DFT results

Within DD-PBE0 on HSE06 geometries, the complex formed by a substitutional N dopant and a substitutional Si dopant in diamond (C) (net charge 0, electron spin 1/2, roughly Cs local symmetry) is found to have an integrated spin density summed over all C sites of 0.82 electrons, an integrated spin density summed over all N sites of 0.18 electrons and an integrated spin density summed over all Si sites of 0.00 electrons. C on O's site next to La on Hf's site in monoclinic HfO2 [P21/c] (charge -2, spin 1/2, on the O site with 4 Hf at a mean 2.20 Å, about C1 symmetry) was studied in HSE, where its integrated spin density summed over all C sites equals 0.71 electrons, its integrated spin density summed over all Hf sites equals 0.06 electrons, its integrated spin density summed over all La sites equals 0.09 electrons and its integrated spin density summed over all O sites equals 0.15 electrons. Mg on Si's site next to O on C's site in 4H-SiC [P63mc] (4H polytype, charge +1, spin 1/2, on the hexagonal site of C and the quasi-cubic site of Si, about C1 symmetry) was studied in DD-PBE0 on HSE06 geometries, where its integrated spin density summed over all C sites equals 0.90 electrons, its integrated spin density summed over all Mg sites equals 0.05 electrons, its integrated spin density summed over all O sites equals 0.00 electrons and its integrated spin density summed over all Si sites equals 0.04 electrons.